Calculated properties

HSE run on ordered Hf0.5Zr0.5O2 [Pc, No. 7], aluminum-hydrogen pair (Al_Hf–H_i), polar orthorhombic phase, Hf and Zr in alternate (001) planes, charge +1, spin 1/2, about C1 symmetry, nucleus: Zr with 7 O at 2.04 to 2.29 Å, 2.28 Å from the atom with the most spin (remark: a lower, rearranged state exists; the isotropic part is numerically unsure by about 3 MHz; the isotropic part lacks core polarization) finished: ⁹¹Zr hyperfine interaction tensor eigenvalue closest to zero = 8.46 MHz, zirconium-91 principal hyperfine coupling (intermediate in magnitude) = 8.97 MHz, largest-magnitude principal value of the ⁹¹Zr hyperfine tensor = 9.26 MHz
r²SCAN+rVV10 run on a shorted capacitor of polar (Pca21) ZrO2 (001) between Au(111) electrodes, 8 cation planes thick, fcc Au strained to fit the film, abrupt single-domain model, polarization counted from cubic fluorite, planes counted from the interface that the polarization points away from (remark: not checked against measurements; an electrode reconstructed) finished: layer-resolved out-of-plane cation–anion polar shift (cation layer 2) = 0.37 Å, layer-resolved out-of-plane cation–anion polar shift (cation layer 3) = 0.29 Å, layer-resolved out-of-plane cation–anion polar shift (cation layer 4) = 0.30 Å, layer-resolved out-of-plane cation–anion polar shift (cation layer 5) = 0.31 Å, layer-resolved out-of-plane cation–anion polar shift (cation layer 6) = 0.32 Å, layer-resolved out-of-plane cation–anion polar shift (cation layer 7) = 0.35 Å
RPBE//r²SCAN+rVV10 run on Ge(111), with one H on each top Ge atom, after adsorbing 0.8 HCl per nm², reaction HCl(g) → HCl(surface, split or whole), 1.25 nm² cell (remark: r2SCAN+rVV10 missed its lab check on metals; a rebuilt layer, which a real surface needn't reach) finished: avg. reaction energy, zero to current coverage = 0.27 eV
RPBE//rev-vdW-DF2 run on the reaction Rh(EtCp)(CO)2(g) + 0.1786 CH3CH2OH(g) → Rh(s) + 5/7 cyclo[C(CHCH3)CHCHCHCH](g) + 2.179 CH2CO(g) (remark: this method missed its lab check, putting depositions too far uphill) finished: electronic energy change of the reaction, ΔE = 2.64 eV, free energy change of the reaction at 200 °C, 1 bar of each gas = 1.06 eV, free energy change of the reaction at 300 °C, 1 bar of each gas = 0.78 eV, free energy change of the reaction at 400 °C, 1 bar of each gas = 0.50 eV